According to LDA (VWN), the (001) surface of Ti2Ag (space group I4/mmm) (11.8 Å film) has a density of states within about 0.2 eV of the Fermi level of 1.586 states/eV per atom.

At the GGA-PBE level, HfTaSe4 (hafnium tantalum selenide) (space group C2/m) shows a density of states within about 0.2 eV of the Fermi level of 0.344 states/eV per atom.

At the r²SCAN level, B2 RuTi (space group Pm-3m) shows a density of states within about 0.2 eV of the Fermi level of 0.238 states/eV per atom and a mean Fermi velocity of 6.566 10⁵ m/s.

At the GGA-PBEsol level, TiVSi4 (titanium vanadium silicide) (space group Amm2) shows a density of states within about 0.2 eV of the Fermi level of 0.514 states/eV per atom.

At the GGA-PBEsol level, the (10-10) surface of MnNbP2 (space group P-3m1) (8.5 Å film) shows a density of states within about 0.2 eV of the Fermi level of 0.732 states/eV per atom, a spin polarisation near the Fermi level of -15.54 % and a largest spin moment on one atom of 2.586 μB.

At the AM05 level, a delta′-Ti2N(100) slab (space group I41/amd) (8.2 Å thick film) shows a density of states within about 0.2 eV of the Fermi level of 0.622 states/eV per atom.

According to DFT-LDA, α-Ta2C (space group P-3m1) has a density of states within about 0.2 eV of the Fermi level of 0.238 states/eV per atom and a mean Fermi velocity of 4.120 10⁵ m/s.

At the GGA-PBEsol level, the (100) surface of LaPd2Ge2 (space group I4/mmm) (8.7 Å film) shows a density of states within about 0.2 eV of the Fermi level of 0.630 states/eV per atom.

According to GGA-PBE, Fe2O3 (space group R-3c) has a density of states within about 0.2 eV of the Fermi level of 0.760 states/eV per atom, a spin polarisation near the Fermi level of -99.73 % and a largest spin moment on one atom of 0.934 μB. Measurements on Fe2O3 (α, R-3c) find an ordered moment of 4.9 μB (for Fe, 4.2 K).

At the GGA-PBEsol level, the (10-10) surface of Ag-Cu compound AgCu2 (space group P-3m1) (4.7 Å thick film) shows a density of states within about 0.2 eV of the Fermi level of 0.388 states/eV per atom.

According to GGA-PBEsol, the (010) surface of Ta3B4 (tantalum boride) (space group Immm) (8.2 Å thick film) has a density of states within about 0.2 eV of the Fermi level of 0.480 states/eV per atom.

At the GGA-PBE level, the (100) surface of V2RhCoGe2 (vanadium rhodium cobalt germanide) (space group Pmn21) (3.7 Å thick film) shows a density of states within about 0.2 eV of the Fermi level of 1.187 states/eV per atom.